According to PBEsol, a neutral Al-on-Ag antisite (Al_Ag) in Ag2Al2Cu [R-3m] (simulation box of 35 atoms) has a density of states within about 0.4 eV of the Fermi energy of 0.308 states/eV per atom. At the rVV10 level, a neutral Mo-on-Pt antisite (Mo_Pt) in AlMo6Pt [P-4m2] (simulation box of 32 atoms) shows a density of states within about 0.4 eV of the Fermi energy of 0.723 states/eV per atom. At the optB86b-vdW level, Ga substituting for Mn in MnCo2Ge [Fm-3m] (1 in 8) shows a density of states within about 0.4 eV of the Fermi energy of 0.420 states/eV per atom, a total spin moment ms of the cell of 36 Bohr magnetons and a highest spin magnetic moment among all atomic sites of 3.001 Bohr magnetons. At the HSE06 level, a (110)-oriented L21 AlHfNi2 surface (8.5 Å thick layer) shows an E_vac − EF of 4.00 eV. At the PBEsol level, a (010)-oriented AlGePSr2 surface [P21/m] (12.7 Å thick layer) shows an E_vac − E_VBM of 3.42 eV. At the PBEsol level, the (100) surface of CuZn2Al [Pmmn] (6.4 Å film) shows an E_vac − EF of 4.56 eV. At the r2SCAN level, a neutral vacancy on the Sc sublattice (V_Sc) in Hf4In5Sc [P4/mmm] (relative to the pure elements, supercell of 40 atoms) shows a formation energy of 1.09 eV. At the r2SCAN level, a 2D slab of AlGe2O6Ta shows an electron affinity χ of 2.98 eV. According to WC, Pt replacing Ni (Pt_Ni) in half-Heusler BiNiZr (on 1 of 8 sublattice sites) has a density of states within about 0.4 eV of the Fermi energy of 0.710 states/eV per atom. According to LDA, a neutral H interstitial in AgAl5 [P4/mmm] (24-atom cell, Al-rich) (remark: doubtful: it includes the strain energy of another functional's geometry) has a formation energy of 0.35 eV. According to PBEsol, a (010)-oriented AlNi2Pt3 surface [Cmmm] (11.6 Å thick layer) has an E_vac − EF of 5.24 eV. According to r2SCAN, a 2D slab of Pt3S4Se4V has a lattice parameter a of 3.573 angstrom, a b-axis lattice constant of 12.10 angstrom and a thickness between the outermost atoms of 3.111 angstrom. At the PBEsol level, S replacing Br (S_Br) (site 2 of 2) in Br4Cs5H [Fmmm] (on 1 of 12 sublattice sites) shows a highest spin magnetic moment among all atomic sites of 0.539 Bohr magnetons. At the r2SCAN level, Ag replacing Pt (Ag_Pt) (13-fold site) in GePdPt2 [Fmmm] (on 1 of 16 sublattice sites) shows a lattice parameter a of 7.698 angstrom, a b-axis lattice constant of 7.772 angstrom, a c-axis length of 8.109 angstrom, an average distance from the impurity site to the 13 nearest atoms of 2.849 angstrom and an atomic volume change ΔΩ/Ω0 of 0.415 %. According to optB88-vdW, a (010)-oriented CLaO surface [C2/m] (4.0 Å thick layer) has an E_vac − E_VBM of 5.19 eV. According to r2SCAN, Pt replacing Rh (Pt_Rh) (site 2 of 2) in As2RhSi3 [P1] (on 1 of 6 sublattice sites) has a substitution energy of 0.26 eV.